r2SCAN+rVV10 predicts that SrLaSbSe₄ [Pnma, #62] has a modulus of rigidity of 26 GPa and a Young's modulus of 66 GPa.
DFT (PBEsol) gives Y₂BiTaO₇ [C222₁, #20] a crystallographic density Dx of 7.56 g/cm^3 and a formation energy with respect to competing phases of -2 meV per atom.
DFT (r2SCAN) predicts that a (001)-oriented Cs₂CaCl₄ surface [Pnma, #62] (remark: perhaps lowered by a distortion) has a surface energy σ of 0.12 J m-2.
DFT (r2SCAN) gives Na₂Hf₉N₁₂ [C2/m, #12] a calculated band gap of 0.00 eV.
hybrid DFT (HSE06) gives ilmenite-type zinc metagermanate a net magnetization of 0.00 Bohr magnetons per atom.
r2SCAN+rVV10 predicts that lanthanum sulfide [I-42d, #122] has a net magnetization of 0.00 Bohr magnetons per atom.
DFT (r2SCAN) gives NdTmO₂Te [I4mm, #107] a crystallographic density Dx of 7.95 g/cm^3 and a formation energy with respect to competing phases of 20 meV per atom.
DFT (r2SCAN) predicts that a (110)-oriented barium indate surface [Ima2, #46] (remark: may be polar) has a surface energy σ of 1.28 J m-2.
r2SCAN+U predicts that ZnV7O17 [P2] has a ΔHf of -2.31 eV/atom.
hybrid DFT (HSE06) predicts that NaLaMgTeO₆ [Pc, #7] has a calculated smallest direct gap of 4.96 eV and a calculated Eg (with SOC) of 4.88 eV.
DFT (r2SCAN) gives KNa₃Ga₄Te₈ [P2₁, #4] a modulus of rigidity of 9 GPa and a Young's modulus of 23 GPa.
DFT (r2SCAN) gives LaZnAsTe [P3m1, #156] a r2SCAN-calculated ε_inf of 11.59.
hybrid DFT (HSE06) predicts that LiHoGe₂Te₄ [Pbam, #55] (remark: 4f levels left out) has a calculated smallest direct gap of 1.19 eV and a calculated Eg (with SOC) of 1.13 eV.
hybrid DFT (HSE06) predicts that Pb(CO₃)₂ [R-3, #148] has a calculated band gap of 2.84 eV.
hybrid DFT (HSE06) gives SrAcAlTiO₆ [F-43m, #216] an ε(0) of 32.7.
r2SCAN+rVV10 predicts that CaY3ZnInSe8 [R3m] has a net magnetization of 0.00 Bohr magnetons per atom.
DFT (r2SCAN) gives Mg₄FeRh₆P₆ [Im-3m, #229] a mean atomic volume of 13.9 Å3/atom.
hybrid DFT (HSE06) predicts that CaMgCd₂S₄ [Pc, #7] has a ΔHf of -1.29 eV/atom.
DFT (r2SCAN) predicts that a (100)-oriented CuNiO₂ surface [C2/m, #12] has a surface energy σ of 0.79 J m-2.
HSE06+D3 gives Ba₂ZnGaAsO₃ [P4/nmm, #129] a calculated band gap of 0.77 eV.
r2SCAN+rVV10 gives CsGaSb2 [P42/mnm] a net magnetization of 0.00 Bohr magnetons per atom.
r2SCAN+U gives vanadium pentoxide [P4₁22, #91] a crystallographic density Dx of 2.47 g/cm^3. In the lab, V2O5 (Pmmn) shows a density of 3.357 g/cm³.
DFT (r2SCAN) predicts that Hf2GaSb3 [P-4m2] has a calculated band gap of 0.00 eV.
r2SCAN+rVV10 predicts that Li2BiTaO6 [P2221] has a calculated band gap of 1.88 eV.